{"compound": "C40 NbSi2", "space_group": "P6222", "system": "(0001) surface, 6.6 Å film", "method": "RPBE", "work function [eV]": 3.94, "measured": "NbSi2 (P6222): work function = 4.19 eV (298 K)"}
{"compound": "Ag2Au3In3Pd4", "space_group": "Imm2", "system": "(010) surface, 18.9 Å film", "method": "vdW-DF-cx", "work function [eV]": 4.33}
{"compound": "I2La2Te", "space_group": "R-3m", "system": "2D slab, 2 layers", "method": "PBE+D3(BJ)", "work function [eV]": 3.80}
{"compound": "AgNiSn2", "space_group": "P-3m1", "system": "(10-10) surface, 14.3 Å film", "method": "PBE", "work function [eV]": 4.23}
{"compound": "rhombohedral Bi", "space_group": "R-3m", "system": "(11-20) surface, 11.5 Å film", "method": "WC", "work function [eV]": 4.14, "measured": "Bi (R-3m): work function = 4.22 eV (relatively uncertain, photoemission)"}
{"compound": "Pt4S4Se3Te", "system": "point defect Ga_Pt (next to 3 S and 3 Se) in a sheet, 8.33% Ga", "method": "PBEsol", "remark": "doubtful", "work function [eV]": 6.16}
{"compound": "AlNbN2", "space_group": "R-3m", "system": "(11-20) surface, 8.6 Å film", "method": "PBE", "work function [eV]": 3.59}
{"compound": "CrN5Ti3Zr", "space_group": "I4mm", "system": "(110) surface, 4.3 Å film", "method": "r2SCAN", "remark": "doubtful: the result may owe much to the strain of another method's geometry", "work function [eV]": 2.52}
{"compound": "PbScY", "space_group": "I4/mmm", "system": "(100) surface, 9.0 Å film", "method": "r2SCAN", "work function [eV]": 3.58}
{"compound": "CoGe6NiRu", "space_group": "Imm2", "system": "(110) surface, 9.8 Å film", "method": "r2SCAN+rVV10", "work function [eV]": 4.90}
{"compound": "Hf2SSe3Te4Zr2", "system": "2D slab", "method": "r2SCAN", "work function [eV]": 5.04}
{"compound": "rutile-type CrO2", "system": "(100) surface, 11.1 Å film", "method": "PBE", "work function [eV]": 6.15}
{"compound": "C3TaTi2", "space_group": "Immm", "system": "(010) surface, 4.4 Å film", "method": "PBE", "work function [eV]": 3.56}
{"compound": "WSi2", "system": "(0001) film, about 9 Å thick, with As for the outermost Si", "method": "r2SCAN", "work function [eV]": 4.15}
{"compound": "SnCuS2", "space_group": "P4mm", "system": "sheet, 3 layers", "method": "rSCAN", "remark": "doubtful", "work function [eV]": 4.42}
{"compound": "Mo", "system": "(311) surface, 4.7 Å film", "method": "PBEsol", "work function [eV]": 4.02, "measured": "Mo (Im-3m): work function = 4.53 eV (approximate, electrode metal)"}